Calculated properties

At the r²SCAN level, La2Ag2O5 [C2/m] shows a smallest first-neighbour distance of lanthanum of 2.384 Å and a longest La–neighbour distance in the first coordination sphere of 2.795 Å.